{"formula": "amorphous SiO2 with a surface Si-CH3 density of 4.1 nm⁻²", "case": "etch step (*O)2Si(CH3)2 + H2O(g) → (*O)2Si(CH3)(OH) + CH4(g) (H2O replacing CH3), Si site with initial bond lengths Si-O 1.64, 1.65 Å and Si-C 1.84, 1.85 Å, breaking the 1.85 Å bond, 1.45 nm² cell", "xc": "r2SCAN+rVV10", "remark": "may include the release of crowding strain; one patch of a glass that a learned potential made; one site of one small amorphous model", "highest occupied level of the slab (after the step, with any gaseous product gone, relative to vacuum) [eV]": -7.73, "lowest unoccupied level of the slab (after the step, with any gaseous product gone, relative to vacuum) [eV]": -1.32, "change in the cell's outward dipole (after the step, with any gaseous product gone, from the surface before the step) [e Å]": -0.16}
{"formula": "β-Si3N4(0001) (NH2: 6.0 nm⁻², NH: 6.0 nm⁻²)", "case": "etch step (*N)2(*NH)SiCl + HF(g) → (*N)2(*NH)SiF + HCl(g) (HF replacing Cl), lateral cell size: 1.50 nm²", "xc": "r2SCAN+rVV10", "highest occupied level of the slab (after the step, with any gaseous product gone, relative to vacuum) [eV]": -4.42, "lowest unoccupied level of the slab (after the step, with any gaseous product gone, relative to vacuum) [eV]": -0.56, "change in the cell's outward dipole (after the step, with any gaseous product gone, from the surface before the step) [e Å]": 0.07}
{"formula": "otherwise Cl-covered Si(001)-2×1", "case": "reaction SiHCl(g) → SiHCl* (addition to dangling bonds; the Si atom bridges the two sites) at the two atoms of one dimer (bare Si and bare Si), 2.36 nm² cell", "xc": "r2SCAN+rVV10", "remark": "its k-points omit Γ, so the gap may be too wide", "highest occupied level of the slab (before the step, relative to vacuum) [eV]": -6.06, "lowest unoccupied level of the slab (before the step, relative to vacuum) [eV]": -4.90}